- Co8Ag (I4/mmm): r²SCAN density of electronic states g(E) within roughly 0.2 eV on either side of the Fermi level 0.941 states/eV per atom, spin polarisation near the Fermi level -74.33 %, maximum spin magnetic moment on a single atom 1.966 Bohr magnetons
- chrome carbide (No. 63), +1% biaxial strain in the (001) plane: HSE06 calculated electronic band gap 0.00 eV; vs measured: unstrained Cr3C2 (Pnma): band gap = 0 eV (metallic, no gap)
- Cu$_2$MnRh$_5$ (No. 139), +0.8% biaxial strain in the (100) plane: HSEsol density of electronic states g(E) within roughly 0.2 eV on either side of the Fermi level 0.667 states/eV per atom, spin polarisation near the Fermi level 29.09 %, maximum spin magnetic moment on a single atom 4.189 Bohr magnetons
- Au$_4$In$_3$Sn$_3$ (No. 13): r²SCAN density of electronic states g(E) within roughly 0.4 eV on either side of the Fermi level 0.380 states/eV per atom
- Co$_4$HfIn$_4$Pt$_4$Zr$_3$ (No. 215), spins up-up-down-down: mBEEF (remark: doubtful) ΔE with respect to the parallel-spin start -3.389 meV per Co atom
- MoSeTe (No. 8), -1.5% biaxial strain in the (100) plane: LDA calculated electronic band gap 0.75 eV
- As$_3$Ga$_6$InN$_4$ (No. 160): optPBE-vdW density of electronic states g(E) within roughly 0.4 eV on either side of the Fermi level 0.107 states/eV per atom
- CoPt$_4$ (No. 139): MACE-MPA-0 (machine-learned potential) lowest q = 0 optical phonon frequency ν$_{opt}$ (minus sign if imaginary) 65.95 cm^-1
- Al$_2$SnTe (No. 122): PBEsol heat of formation -0.06 eV atom⁻¹
- BiS$_3$Sc (No. 161): LDA calculated E$_g$ (direct) 1.509 eV
- LiNaTe$_2$Zn (No. 156), +3% biaxial strain in the (0001) plane: HSE06 relative change in the (0001) interplanar spacing -2.006 %
- C$_9$H$_{11}$NS$_3$ (No. 1): rVV10 heat of formation -0.10 eV atom⁻¹
- C$_4$H$_6$S$_2$ (No. 43): r2SCAN+D3(BJ) (remark: doubtful) hole conductivity effective mass (directional harmonic mean) 4.692 m0
- β-MgMoO4 (C2/m), -0.75% biaxial strain in the (001) plane: HSE06 a 10.22 angstrom, unit cell dimension b 9.229 angstrom, c 7.061 angstrom, mass density 3.839 g/cm^3, ⟨d$_{NN}$⟩ 1.798 angstrom, minimum first-shell distance around Mg 2.028 angstrom
- Co3MnY2 (R-3m, #166): LDA magnetic moment 0.38 Bohr magnetons per atom
- Ba2LuRuO6 (Fm-3m), started as P-1: HSE06 (remark: not the ground state) calculated electronic band gap 2.07 eV